DFT results

Compound  Case  Theory  Remark  Result
gaseous SeO(OH)2⁺  doublet, cation of: dihydroxooxoselenium  ωB97X-D3(BJ)  -  zero-point vibrational energy (ZPVE) 0.817 eV; min. harmonic vib. freq. 192 1/cm; highest ν_harm 3723 1/cm
gaseous Co(OAc)2⁻  triplet, rearranged, anion of: bis(acetato)cobalt  ωB97X-D3(BJ)  -  zero-point vibrational energy (ZPVE) 2.758 eV
gaseous FeF2(CO)3⁺  sextet, cation of: tricarbonyldifluoroiron  ωB97X-D3(BJ)  a ground state's spin is unsure  zero-point vibrational energy (ZPVE) 0.708 eV
gaseous Ta(O)H2⁺  singlet, cation of: dihydridooxotantalum  ωB97X-D3(BJ)  -  zero-point vibrational energy (ZPVE) 0.439 eV
gaseous ClCN⁺  doublet, cation of: cyanogen chloride  ωB97X-D3(BJ)  -  zero-point vibrational energy (ZPVE) 0.228 eV
gaseous CoF4⁺  septet, cation of: cobalt tetrafluoride  ωB97X-D3(BJ)  a ground state's spin is unsure  zero-point vibrational energy (ZPVE) 0.196 eV; min. harmonic vib. freq. 83 1/cm; highest ν_harm 783 1/cm
gaseous AlMe3(PMe3)  name: trimethyl(trimethylphosphine)aluminium  ωB97X-D3(BJ)  -  zero-point vibrational energy (ZPVE) 6.040 eV
gaseous ZnMe(SH)  name: methyl(sulfanyl)zinc  ωB97X-D3(BJ)  -  zero-point vibrational energy (ZPVE) 1.212 eV; min. harmonic vib. freq. 52 1/cm; highest ν_harm 3146 1/cm